| Formula | Space group | System | Theory | Result |
|---|---|---|---|---|
| VMn3C | Pm-3m | (310) surface | r2SCAN meta-GGA | electron work function 3.90 eV |
| Al2MoSe4 | P1 | - | r2SCAN+rVV10 | volume 23.4 Å³/atom |
| SnSrO$_{2}$ | P4/nmm | - | r2SCAN meta-GGA | volume 22.8 Å³/atom |
| IrY$_{2}$Se$_{5}$ | Cm | - | r2SCAN+rVV10 | magnetic moment 0.00 μB per atom |
| CoW$_{2}$MgP$_{4}$ | P-6m2 | - | r2SCAN+rVV10 | volume 14.5 Å³/atom |
| SnBa$_{4}$C$_{3}$ | C2/m | - | r2SCAN meta-GGA | shear modulus of elasticity 12 GPa; elastic modulus (E) 33 GPa |
| KCd$_{2}$MnO$_{8}$H$_{4}$ | P-1 | - | r2SCAN meta-GGA | ρ 3.72 g cm⁻³; energy relative to the most stable decomposition products 47 meV per atom; cohesive energy per atom 3.67 eV/atom |
| Zn$_{2}$Ba$_{3}$O$_{5}$ | Pbca | - | r2SCAN meta-GGA | ΔH$_{f}$ -2.32 eV/atom |
| Cr5B4 | P4/m | - | r2SCAN meta-GGA | ρ 5.93 g cm⁻³; energy relative to the most stable decomposition products 237 meV per atom; cohesive energy per atom 4.83 eV/atom; DOS at the Fermi level 0.43 per eV per atom |
| Sr$_{2}$N$_{2}$S | I4$_{1}$/amd | - | HSE06 hybrid DFT | calculated band gap 1.81 eV |
| CaSr$_{2}$SbN | P4/mmm | - | r2SCAN meta-GGA | ΔH$_{f}$ -1.17 eV/atom |
| Co$_{3}$Mn$_{2}$Si(100) slab | Cmmm | - | r2SCAN meta-GGA | electron work function 4.53 eV |